{"formula": "amorphous mixed oxide of indium, gallium and zinc in the atomic proportions 2:1:3", "case": "O atom (neighbours Ga at 1.83 Å (which has 4 O), Zn at 1.95 Å (4 O), In at 2.10 Å (6 O); H at 2.20 Å; 2.2 Å from the defect) at interstitial H (charge 0; as H on metal; nearest metals Zn at 1.8 Å, Zn at 1.9 Å, Zn at 2.6 Å, Ga at 2.6 Å and Zn at 3.0 Å)", "xc": "HSE06 on r2SCAN geometries", "remark": "a learned potential made the glass; the structure isn't a minimum in HSE06; this form is never the stable one in HSE06", "isotropic ¹⁷O hyperfine coupling [MHz]": -21.4, "principal ¹⁷O hyperfine value (smallest in size) [MHz]": -4.3, "principal ¹⁷O hyperfine value (middle in size) [MHz]": -4.5, "principal ¹⁷O hyperfine value (largest in size) [MHz]": -55.3}
{"formula": "low-density amorphous InGaZnO₄ (5.53 g/cm³)", "case": "O atom (neighbours In at 2.13 Å (which has 5 O), In at 2.17 Å (3 O), In at 2.24 Å (5 O), In at 2.62 Å (6 O); 2.59 Å from the defect) at an O vacancy holding one H (charge 0; as H on metal; the missing O was bonded to 2 In and 1 Zn; nearest metals Zn at 1.9 Å, In at 2.2 Å, In at 2.2 Å, In at 3.2 Å and Zn at 3.2 Å)", "xc": "r²SCAN", "remark": "not checked against measurements; a learned potential made the glass; it may ionize in a larger cell; this form is never the stable one in HSE06", "isotropic ¹⁷O hyperfine coupling [MHz]": -49.4, "principal ¹⁷O hyperfine value (smallest in size) [MHz]": -39.3, "principal ¹⁷O hyperfine value (middle in size) [MHz]": -39.4, "principal ¹⁷O hyperfine value (largest in size) [MHz]": -69.4}
{"formula": "amorphous Ga-Zn-O with Ga:Zn = 2:1", "case": "O atom (neighbours Ga at 1.82 Å (which has 4 O), Ga at 1.89 Å (3 O), Zn at 1.99 Å (4 O); 2.87 Å from the defect) at an O vacancy holding one H (charge 0; as H on metal; the missing O was bonded to 2 Ga and 1 Zn; nearest metals Ga at 1.8 Å, Ga at 2.1 Å, Zn at 2.4 Å, Ga at 3.6 Å and Ga at 3.6 Å)", "xc": "r²SCAN", "remark": "not checked against measurements; a learned potential made the glass; it may ionize in a larger cell; this form is never the stable one in HSE06", "isotropic ¹⁷O hyperfine coupling [MHz]": -126, "principal ¹⁷O hyperfine value (smallest in size) [MHz]": -118, "principal ¹⁷O hyperfine value (middle in size) [MHz]": -118, "principal ¹⁷O hyperfine value (largest in size) [MHz]": -140}
{"formula": "amorphous Ga-Zn-O with Ga:Zn = 1:1", "case": "O atom (neighbours Ga at 1.85 Å (which has 3 O), Ga at 1.90 Å (4 O), Zn at 1.96 Å (4 O); 3.06 Å from the defect) at an O vacancy (charge +1; the missing O was bonded to 1 Ga and 3 Zn; nearest metals Ga at 1.8 Å, Zn at 2.1 Å, Zn at 2.7 Å, Ga at 2.8 Å and Zn at 3.1 Å)", "xc": "r²SCAN", "remark": "not checked against measurements; a learned potential made the glass; this form is never the stable one in HSE06", "isotropic ¹⁷O hyperfine coupling [MHz]": -44.4, "principal ¹⁷O hyperfine value (smallest in size) [MHz]": -32.3, "principal ¹⁷O hyperfine value (middle in size) [MHz]": -32.8, "principal ¹⁷O hyperfine value (largest in size) [MHz]": -68.0}